When La3 Se6 Y1 [Ia-3] is calculated with r²SCAN, the bulk modulus K is 50 GPa.

When Ca1 O11 Ti5 [Pnma] is calculated with HSE06, the calculated band-gap energy is 4.17 eV.